Calculated properties

Crystal; Space group; Case; Method; Remark; Result
reaction ScHCl2(g) + e⁻ → ScCl2⁺(g) + H⁻(g) + e⁻; -; -; r2SCAN-D4//ωB97X-D3(BJ); not checked against measurements; thermodynamic threshold (T = 0 K) 9.23 eV
amorphous WO3 with 4.1 OH per nm² (a model of tungsten's native oxide); -; "reaction [C2H5O]* + MoO2Cl2 → Cl* + [C2H5O]MoO2Cl at a full inhibitor layer of ethanol (bound by EtOH + OH* → C2H5O* + H2O; 3.4 per nm²), 1.46 nm² cell, gas at 10 Pa"; transition-state theory on r2SCAN+rVV10; "not checked against measurements; from a constrained structure, not a true saddle; one patch of a glass that a learned potential made; the products lie above the transition state; with estimated vibrations"; "log10 of the site-normalized net reaction rate in s⁻¹ at 250 °C, with competing channels neglected -13.2; log10 of the site-normalized net reaction rate in s⁻¹ at 400 °C, with competing channels neglected -10.3; log10 of the site-normalized net reaction rate in s⁻¹ at 550 °C, with competing channels neglected -8.4"
vacancy-compensated Mg-substituted B1-GaN (dopant cation fraction 6.25%, 2.08% of N sites empty); -; zero external stress, random alloy modelled by one Ga45Mg3N47 SQS; PBEsol; the same calculation in r2SCAN+rVV10 missed its lab check; energy difference from the wurtzite phase, E − E_wurtzite 706.8 meV per formula unit
Si-terminated IrSi(011) surface with one Si atom at 1.5 Å depth replaced by O; -; lattice constants ordered b < a < c, oxygen displaced from the site upon relaxation; BEEF-vdW on rescaled rev-vdW-DF2 geometries; "the same calculation in rev-vdW-DF2 missed its lab check on pure metals; metastable, as the impurity lies lower away from the site"; "ΔE for host + H2O(g) → host with O replacing one Si + H2(g) + Si(s) 3.37 eV; solute segregation energy (zero at the corresponding site 4.5 Å deep, negative where this site is more stable) -1.40 eV"
amorphous SiO2 with 4.1 OH per nm²; -; reaction OH* + nPrCOOH → C4H7O2* + H2O (nPrCOOH = butanoic acid), 1.45 nm² cell; HSE06-D3(BJ)//r2SCAN+rVV10; "not checked against measurements; one patch of a glass that a learned potential made; the slab has a lower form"; "reaction energy from the separated reactants to the adsorbed products -0.73 eV; E(separated products) − E(separated reactants) -0.11 eV; desorption energy of the gaseous by-product 0.62 eV"
a single Al adatom on monolayer MoS2 under 1.5% of biaxial tension; -; -; PBEsol; the same calculation in r2SCAN+rVV10 missed its lab check on barriers; lowest-barrier direction's hop activation energy 0.269 eV
gaseous GaMe2(NHMe); -; name: dimethyl(methylamido)gallium; binary-encounter-Bethe (BEB) theory on Hartree-Fock orbitals with an ωB97M-V threshold; not checked against measurements; "total electron impact ionisation cross-section at 70 eV 14.3 Å²; total electron impact ionisation cross-section at 100 eV 13.9 Å²; total electron impact ionisation cross-section at 200 eV 11.2 Å²; total electron impact ionisation cross-section at 500 eV 6.77 Å²; total electron impact ionisation cross-section at 1000 eV 4.19 Å²"
polar orthorhombic (Pca2_1) ZrO2, Si on 3.12% of cation sites, uncompensated O vacancies on 3.12% of O sites; -; zero external stress, random alloy modelled by one Zr31SiO62 SQS; HSE06 on r2SCAN+rVV10 geometries; not checked against measurements; computed band gap (counting any defect levels) 1.86 eV
reaction C6H6* → cyclo[CCHCHCHCHCH]* + H* on Si-terminated C54-TiSi2(111); -; -; harmonic transition-state theory on optB88-vdW//rev-vdW-DF2; the same calculation in rev-vdW-DF2 missed its lab check on barriers; "log10 k_f(200 °C) in s⁻¹ 0.5; log10 k_f(300 °C) in s⁻¹ 2.5; log10 k_f(400 °C) in s⁻¹ 3.9; lg(k_rev/s⁻¹) at 300 °C, site-normalised, unit coverages 3.3; log10 of the reactive sticking probability at 300 °C -7.9"
gaseous SnMe3⁻; -; singlet, anion of: trimethyltin; ωB97X-D3(BJ); -; "Sn partial atomic charge (Hirshfeld) -0.07 e; Hirshfeld fragment charge per coordinated methyl group -0.31 e"
CH2CHCHCCCH2 adsorbed on the Al/Ir-terminated IrAl(110) surface; -; -; detailed balance with unit sticking on rev-vdW-DF2; this method missed its lab check on binding energies; "log10 k_des (s⁻¹) at 200 °C -15.5; log10 k_des (s⁻¹) at 300 °C -9.2; log10 k_des (s⁻¹) at 400 °C -4.8"
Li substituting for Zn at the 180° domain wall on (10-10) in wurtzite ZnO; -; zigzag inversion domain boundary (IDB*), charge state q = -1, one defect per 101 Å² of wall, planar wall motion; HSE06 on r2SCAN+rVV10 geometries; not checked against measurements; total barrier to moving the same area of domain wall with no defect present 1.474 eV
diamond cubic silicon; Fd-3m; B–Ga defect pair (B(Si)–Ga(Si)), lowest-energy structure taken separately for each charge; HSEsol; the pair may not be bound; "(-1/-2) charge transition level above the VBM 0.38 eV; linear pressure coefficient of ε(-1/-2) − E_VBM -8 meV/GPa; d[E_C − ε(-1/-2)]/dP -9 meV/GPa"
β-phase Ga2O3 (C2/m) doped on Ga sites to Ta/(Ta + Ga) = 2.5 at.% (9.5×10²⁰ Ta atoms/cm³); -; neutral dopants periodically arranged on sites with 6-fold oxygen coordination, undoped lattice constants from r2SCAN, SOC omitted; r²SCAN; not checked against measurements; "mean energy of the minority-spin Ta d level in the conduction band (above the valence band edge) 5.15 eV; bottom of the minority-spin Ta d level in the conduction band (above the valence band edge) 4.93 eV; top of the minority-spin Ta d level in the conduction band (above the valence band edge) 5.43 eV; occupancy of the minority-spin Ta d resonance in the conduction band 0.0 %; share on Ta of the minority-spin Ta d level in the conduction band 64 %"
elementary step SiH3CH3* + * → CH3* + SiH3* on tetragonal WSi2(112) with Si termination; -; -; rev-vdW-DF2; not checked against measurements; ΔE of reaction with adsorbates at infinite separation -1.20 eV
amorphous In-Ga-Zn oxide (In:Ga:Zn = 5:1:3); -; "In atom (bonded to 5 O and 1 H; to 5 O without the defect; 2.08 Å from the defect) at an O vacancy holding two H (charge 0; as two H on metals; the missing O was bonded to 3 In and 1 Zn; nearest metals In at 1.9 Å, In at 2.5 Å, In at 2.5 Å, Zn at 2.6 Å and In at 3.6 Å)"; LAK on r2SCAN geometries; "such values missed their lab check, which had only other elements; a learned potential made the glass"; quadrupole coupling constant C_Q of ¹¹⁵In -270 MHz
α-TeO2; P41212; N on O's site; HSE06; this charge state isn't settled; "minimum N–O interatomic distance in charge state +5 1.22 angstrom; magnitude of the N displacement from its lattice site for defect charge +5 2.30 angstrom; minimum N–O interatomic distance in charge state +2 1.30 angstrom; magnitude of the N displacement from its lattice site for defect charge +2 0.35 angstrom; minimum N–Te interatomic distance in charge state -1 1.90 angstrom; magnitude of the N displacement from its lattice site for defect charge -1 0.24 angstrom"
the reaction SiH2OC(CH3)(CHC(CH3)(O))* → SiHOC(CH3)(CHC(CH3)(O))* + H* on Ni/Si-terminated NiSi(010) (axes b < a < c); -; -; rev-vdW-DF2; not checked against measurements; ΔE of reaction with adsorbates at infinite separation 0.05 eV
tetragonal hafnium silicate; I4_1/amd; O-site vacancy, charge +1, spin 1/2, about Cs symmetry, nucleus: O with 1 Si at 1.66 Å and 2 Hf at 2.14 to 2.26 Å, 3.88 Å from the atom with the most spin; DD-PBE0 on HSE06 geometries; this charge is never the stable one; "¹⁷O A_iso -8.48 MHz; oxygen-17 anisotropic hyperfine constant b, defined by A∥ = a + 2b -1.60 MHz; site spin magnetisation (Voronoi-cell integration) 0.030 electrons"
Ta(NH3)(ads) → Ta(NH2)(ads) + H(ads) on ε-TaN(10-11) (N termination); -; -; rev-vdW-DF2; the barrier may be too low, as DFT didn't follow the whole path; "N–H distance in the transition state, breaking bond 1.31 angstrom; magnitude of the TS imaginary frequency with the slab atoms held fixed 1185 cm⁻¹; net Bader charge of the adsorbate at the transition state 0.79 e; E_ZPE(TS) − E_ZPE(IS) -0.17 eV"
low-density amorphous InGaZnO4 (4.75 g/cm³); -; "O atom (bonded to 2 In and 1 Ga; 3.85 Å from the defect) at an O vacancy holding one H (charge +1; as H on metal; the missing O was bonded to 2 Ga and 1 Zn; nearest metals Zn at 2.0 Å, Ga at 2.5 Å, Ga at 3.3 Å, In at 3.6 Å and In at 3.7 Å)"; LAK on r2SCAN geometries; "such values missed their lab check; a learned potential made the glass; includes a lasting rearrangement of the glass"; C_Q (e²qQ/h) of ¹⁷O 4.16 MHz
reaction NbCl5(g) + e⁻ → NbCl4⁺(g) + Cl⁻(g) + e⁻; -; -; ωB97M-V//ωB97X-D3(BJ); not checked against measurements; thermodynamic threshold (T = 0 K) 7.07 eV
product complex (PC) for the ligand exchange SiHCl3(g) + Al(C2H5)3(g) → SiHCl2CH2CH3(g) + Al(C2H5)2Cl(g); -; singlet state; ωB97X-D3(BJ); -; "entropy with respect to the infinitely separated reactants (298 K, 1 bar) -171.1 J/(mol K); d(Cl–Al) of the additional bond between the reactants 2.54 angstrom; Cl–Al Mayer BO (additional inter-reactant bond) 0.34; Hirshfeld charge of the first reactant fragment -0.02 e"
gaseous (tert-butylimido)tris(diethylamido)tantalum (Ta(NtBu)(NEt2)3); -; Ta atom (bonded to 4 N), isolated-molecule calculation; r2SCAN ΔSCF on r2SCAN+rVV10 geometries; "its lab check passed, but lacked some of these elements; less sure for a transition metal in a compound"; "shift in Ta 4f7/2 core ionisation energy relative to tantalum attached to 5 Cl in TaCl5 gas -5.01 eV; Ta 4f7/2 XPS shift due to initial-state effects, relative to Ta with 5 bonded Cl neighbors in TaCl5 vapor -4.73 eV; final-state effect on the Ta 4f7/2 core-electron binding energy shift from Ta bonded to 5 Cl in gaseous TaCl5 -0.28 eV"